[ωB97X-D3(BJ)] gaseous Sc(SiH3)3, name: tris(silyl)scandium: stockholder (Hirshfeld) charge on Sc = 0.59 e, Hirshfeld charge on each silyl ligand = -0.20 e